| compound | system | theory | remark | isotropic ¹³⁹La hyperfine coupling a [MHz] | axial ¹³⁹La hyperfine coupling b (A∥ = a + 2b) [MHz] |
|---|---|---|---|---|---|
| hexagonal La2O3 | nearest-neighbor Va(O)–Va(O) pair, charge +1, spin 1/2, on the O site with 6 La at a mean 2.73 Å and the O site with 4 La at a mean 2.39 Å, about Cs symmetry, nucleus: La with 6 O at 2.32 to 2.76 Å, 6.82 Å from the atom with the most spin, mean of 2 alike | HSE06 | hardly checked against measurements for such a metal; the orbital term is left out, and may be large; the isotropic part lacks core polarization | 110 | 15.7 |